Computed values

Within PET-OMat-S (machine-learned potential), tetragonal Sc3Pt2In in No. 123 is found to have a shear modulus (Hill average) of 40.42 GPa, a Young's modulus (Hill average) of 106.8 GPa, an elastic constant C11 of 155.8 GPa, an elastic constant C12 of 74.71 GPa, an elastic constant C13 of 81.35 GPa and an elastic constant C33 of 117.5 GPa. Within MACE-MPA-0+D3(BJ) (machine-learned potential), rhombohedral Sr4ZnHg3O8 in No. 166 is found to have a shear modulus (Hill average) of 14.85 GPa, a Young's modulus (Hill average) of 41.27 GPa, an elastic constant C11 of 81.69 GPa, an elastic constant C12 of 34.01 GPa, an elastic constant C13 of 46.23 GPa and an elastic constant C33 of 190.5 GPa. Within PET-OMat-S (machine-learned potential), monoclinic Mo4Mn5CrFe2 in No. 12 is found to have a shear modulus (Hill average) of 91.60 GPa, a Young's modulus (Hill average) of 242.8 GPa, a highest zone-centre vibration of the computed cell of 343.2 cm⁻¹, a Poisson's ratio (Hill average) of 0.325, a longitudinal speed of sound in a polycrystal of 6.202 km/s and a transverse speed of sound in a polycrystal of 3.156 km/s. Within DFT (r2SCAN), cubic YRhZn4 in No. 216 is found to have a shear modulus (Hill average) of 63.72 GPa, a Young's modulus (Hill average) of 161.8 GPa, an elastic constant C11 of 207.1 GPa, an elastic constant C12 of 72.04 GPa, an elastic constant C44 of 61.31 GPa and a Poisson's ratio (Hill average) of 0.270. orthorhombic La2GaAl4Si in No. 38 was studied in PET-MAD-S 1.6 (machine-learned potential), where its shear modulus (Hill average) equals 38.09 GPa, its Young's modulus (Hill average) equals 93.75 GPa, its highest zone-centre vibration of the computed cell equals 296.4 cm⁻¹, its energy of mixing from La2GaAl5 and La2GaSi5 in the Amm2 structure equals -19.67 meV/atom, its Poisson's ratio (Hill average) equals 0.231 and its longitudinal speed of sound in a polycrystal equals 4.845 km/s. Within DFT (r2SCAN), tetragonal CsK2Br3 in No. 139 is found to have a shear modulus (Hill average) of 6.77 GPa, a Young's modulus (Hill average) of 17.47 GPa, an elastic constant C11 of 22.29 GPa, an elastic constant C12 of 14.96 GPa, an elastic constant C13 of 4.13 GPa and an elastic constant C33 of 33.36 GPa. Within MACE-MPA-0 (machine-learned potential), monoclinic FeCoNi2 in No. 6 (remark: doubtful: it relaxed to a cell whose proportions differ from the given one's by over 8%) is found to have a shear modulus (Hill average) of 86.28 GPa, a Young's modulus (Hill average) of 224.1 GPa, a highest zone-centre vibration of the computed cell of 247.8 cm⁻¹, a Poisson's ratio (Hill average) of 0.299, a longitudinal speed of sound in a polycrystal of 5.914 km/s and a transverse speed of sound in a polycrystal of 3.169 km/s. monoclinic MgAgF4 in No. 14 was studied in SevenNet-0 (machine-learned potential) (remark: doubtful: the cell is unstable against strain in DFT), where its shear modulus (Hill average) equals 18.68 GPa, its Young's modulus (Hill average) equals 51.31 GPa, its Poisson's ratio (Hill average) equals 0.373, its longitudinal speed of sound in a polycrystal equals 4.601 km/s, its transverse speed of sound in a polycrystal equals 2.069 km/s and its elastic Debye temperature equals 293.9 K. Pd2Mn2PtNi2 in Amm2 was studied in MACE-MPA-0 (machine-learned potential) (remark: not the ground state), where its shear modulus (Hill average) equals 55.58 GPa, its Young's modulus (Hill average) equals 148.8 GPa, its highest zone-centre vibration of the computed cell equals 249.9 cm⁻¹, its Poisson's ratio (Hill average) equals 0.338, its longitudinal speed of sound in a polycrystal equals 4.584 km/s and its transverse speed of sound in a polycrystal equals 2.265 km/s. Within PET-MAD-S 1.6 (machine-learned potential), Fr2Cs2CuBr3 in Cmmm is found to have a shear modulus (Hill average) of 5.21 GPa, a Young's modulus (Hill average) of 13.31 GPa, a highest zone-centre vibration of the computed cell of 79.30 cm⁻¹, an energy of mixing from Fr4CuBr3 and Cs4CuBr3 in the Cmmm structure of -12.77 meV/atom, a Poisson's ratio (Hill average) of 0.278 and a longitudinal speed of sound in a polycrystal of 1.978 km/s. Bi4As4Se8Te3S in Pm was studied in MACE-MPA-0+D3(BJ) (machine-learned potential), where its shear modulus (Hill average) equals 14.67 GPa, its Young's modulus (Hill average) equals 38.35 GPa, its highest zone-centre vibration of the computed cell equals 246.7 cm⁻¹, its energy of mixing from BiAsSe2Te and BiAsSe2S in the R-3m structure equals 6.056 meV/atom and its Poisson's ratio (Hill average) equals 0.307. monoclinic Fe3Pt6MnNi2 in No. 12 was studied in MACE-MPA-0 (machine-learned potential) (remark: not the ground state), where its shear modulus (Hill average) equals 81.84 GPa, its Young's modulus (Hill average) equals 216.1 GPa, its highest zone-centre vibration of the computed cell equals 237.0 cm⁻¹, its energy of mixing from FePt2Ni and FePt2Mn in the P4/mmm structure equals 11.39 meV/atom, its Poisson's ratio (Hill average) equals 0.320 and its longitudinal speed of sound in a polycrystal equals 4.552 km/s. Within PET-OMat-S (machine-learned potential), monoclinic La2Ni3Si2 in No. 12 is found to have a shear modulus (Hill average) of 36.30 GPa, a Young's modulus (Hill average) of 96.82 GPa, a Poisson's ratio (Hill average) of 0.334, a longitudinal speed of sound in a polycrystal of 4.646 km/s, a transverse speed of sound in a polycrystal of 2.322 km/s and an elastic Debye temperature of 296.1 K. CsLu2Br7 in Cmmm was studied in PET-OMat-S (machine-learned potential), where its shear modulus (Hill average) equals 13.88 GPa, its Young's modulus (Hill average) equals 35.60 GPa, its highest zone-centre vibration of the computed cell equals 174.8 cm⁻¹, its Poisson's ratio (Hill average) equals 0.283, its longitudinal speed of sound in a polycrystal equals 3.063 km/s and its transverse speed of sound in a polycrystal equals 1.686 km/s. Within DFT (PBEsol), CaYPTe in R3m is found to have a shear modulus (Hill average) of 39.62 GPa, a Young's modulus (Hill average) of 97.34 GPa, an elastic constant C11 of 113.1 GPa, an elastic constant C12 of 29.96 GPa, an elastic constant C13 of 38.02 GPa and an elastic constant C33 of 99.62 GPa. Within PET-MAD-S 1.6 (machine-learned potential), Ta8Mo in I4/mmm is found to have a shear modulus (Hill average) of 48.86 GPa, a Young's modulus (Hill average) of 131.8 GPa, an elastic constant C11 of 195.2 GPa, an elastic constant C12 of 119.8 GPa, an elastic constant C13 of 119.3 GPa and an elastic constant C33 of 201.9 GPa. Within PET-OMat-S (machine-learned potential), InAl2AsSb2 in Imm2 is found to have a shear modulus (Hill average) of 26.87 GPa, a Young's modulus (Hill average) of 68.23 GPa, a Poisson's ratio (Hill average) of 0.270, a Vickers hardness (empirical estimate) of 4.057 GPa, a longitudinal speed of sound in a polycrystal of 4.339 km/s and a transverse speed of sound in a polycrystal of 2.437 km/s. Within PET-OMat-S (machine-learned potential), tetragonal Zr4Cu4Si3GeAs4 in No. 121 is found to have a shear modulus (Hill average) of 70.64 GPa, a Young's modulus (Hill average) of 178.2 GPa, a highest zone-centre vibration of the computed cell of 302.3 cm⁻¹, an energy of mixing from ZrCuGeAs and ZrCuSiAs in the P4/nmm structure of 2.933 meV/atom, a Poisson's ratio (Hill average) of 0.261 and a longitudinal speed of sound in a polycrystal of 5.667 km/s. Within DFT (PBEsol), KAuC2 in P4/mmm is found to have a shear modulus (Hill average) of 19.69 GPa, a Young's modulus (Hill average) of 50.68 GPa, an elastic constant C11 of 27.48 GPa, an elastic constant C12 of 14.29 GPa, an elastic constant C13 of 1.02 GPa and an elastic constant C33 of 446.9 GPa. Within PET-OMat-S (machine-learned potential), tetragonal La4HfAs5 in No. 79 is found to have a shear modulus (Hill average) of 37.91 GPa, a Young's modulus (Hill average) of 95.46 GPa, an elastic constant C11 of 154.8 GPa, an elastic constant C12 of 42.00 GPa, an elastic constant C13 of 22.81 GPa and an elastic constant C33 of 118.2 GPa. Pt3Pd2 in I4/mmm was studied in PET-OMat-S (machine-learned potential), where its shear modulus (Hill average) equals 42.59 GPa, its Young's modulus (Hill average) equals 119.7 GPa, its elastic constant C11 equals 295.3 GPa, its elastic constant C12 equals 149.8 GPa, its elastic constant C13 equals 192.0 GPa and its elastic constant C33 equals 242.1 GPa. Within DFT (PBEsol), InO in I4/mmm is found to have a shear modulus (Hill average) of 23.33 GPa, a Young's modulus (Hill average) of 64.55 GPa, an elastic constant C11 of 110.8 GPa, an elastic constant C12 of 104.7 GPa, an elastic constant C13 of 57.14 GPa and an elastic constant C33 of 169.0 GPa. tetragonal Hg2GePbP4 in No. 82 was studied in MACE-MPA-0 (machine-learned potential), where its shear modulus (Hill average) equals 15.47 GPa, its Young's modulus (Hill average) equals 42.32 GPa, its elastic constant C11 equals 68.20 GPa, its elastic constant C12 equals 46.86 GPa, its elastic constant C13 equals 45.17 GPa and its elastic constant C33 equals 70.96 GPa. Within PET-OMat-S (machine-learned potential), monoclinic GaAl2AsSb2 in No. 8 is found to have a shear modulus (Hill average) of 31.44 GPa, a Young's modulus (Hill average) of 78.46 GPa, a Poisson's ratio (Hill average) of 0.248, a Vickers hardness (empirical estimate) of 4.747 GPa, a longitudinal speed of sound in a polycrystal of 4.616 km/s and a transverse speed of sound in a polycrystal of 2.673 km/s. Within PET-OMat-S (machine-learned potential), NiPd2Cd4 in I4/mmm is found to have a shear modulus (Hill average) of 23.81 GPa, a Young's modulus (Hill average) of 65.40 GPa, a highest zone-centre vibration of the computed cell of 181.2 cm⁻¹, a Poisson's ratio (Hill average) of 0.373, a longitudinal speed of sound in a polycrystal of 3.485 km/s and a transverse speed of sound in a polycrystal of 1.566 km/s. Within DFT (PBEsol), tetragonal La2RhPt3Si4 in No. 115 is found to have a shear modulus (Hill average) of 48.17 GPa, a Young's modulus (Hill average) of 131.2 GPa, an elastic constant C11 of 243.5 GPa, an elastic constant C12 of 86.25 GPa, an elastic constant C13 of 134.5 GPa and an elastic constant C33 of 229.9 GPa. Within DFT (PBEsol), orthorhombic Rb2PdBr3I in No. 38 is found to have a shear modulus (Hill average) of 6.23 GPa, a Young's modulus (Hill average) of 15.61 GPa, a highest zone-centre vibration of the computed cell of 252.3 cm⁻¹, a Poisson's ratio (Hill average) of 0.252, a longitudinal speed of sound in a polycrystal of 2.163 km/s and a transverse speed of sound in a polycrystal of 1.245 km/s. Within PET-MAD-S 1.6 (machine-learned potential), tetragonal Mo2Rh12SnGe in No. 139 is found to have a shear modulus (Hill average) of 109.8 GPa, a Young's modulus (Hill average) of 283.5 GPa, a highest zone-centre vibration of the computed cell of 252.9 cm⁻¹, an energy of mixing from MoRh6Sn and MoRh6Ge in the P4/mmm structure of 5.301 meV/atom, a Poisson's ratio (Hill average) of 0.291 and a longitudinal speed of sound in a polycrystal of 5.611 km/s. Within MACE-MPA-0 (machine-learned potential), monoclinic Sr4Zn2SbP3 in No. 8 is found to have a shear modulus (Hill average) of 20.88 GPa, a Young's modulus (Hill average) of 53.89 GPa, a highest zone-centre vibration of the computed cell of 243.4 cm⁻¹, an energy of mixing from Sr2ZnSb2 and Sr2ZnP2 in the Ibam structure of 23.24 meV/atom, a Poisson's ratio (Hill average) of 0.291 and a longitudinal speed of sound in a polycrystal of 4.078 km/s. orthorhombic HfZrSn in No. 62 was studied in MACE-MPA-0 (machine-learned potential), where its shear modulus (Hill average) equals 37.48 GPa, its Young's modulus (Hill average) equals 100.5 GPa, its Poisson's ratio (Hill average) equals 0.341, its longitudinal speed of sound in a polycrystal equals 3.996 km/s, its transverse speed of sound in a polycrystal equals 1.965 km/s and its elastic Debye temperature equals 233.9 K. tetragonal Ti2MoFe in No. 123 was studied in EAM (force field), where its shear modulus (Hill average) equals 65.93 GPa, its Young's modulus (Hill average) equals 172.4 GPa, its elastic constant C11 equals 211.1 GPa, its elastic constant C12 equals 120.9 GPa, its elastic constant C13 equals 123.7 GPa and its elastic constant C33 equals 189.4 GPa. GaP in P42/mnm was studied in DFT (PBEsol), where its shear modulus (Hill average) equals 37.55 GPa, its Young's modulus (Hill average) equals 96.98 GPa, its elastic constant C11 equals 113.7 GPa, its elastic constant C12 equals 61.78 GPa, its elastic constant C13 equals 46.26 GPa and its elastic constant C33 equals 164.6 GPa. When GaP (F-43m) is measured, the shear modulus is 56.5 GPa. When GaP (zincblende, F-43m) is measured, the Young's modulus is 142.9 GPa (isotropic polycrystal average).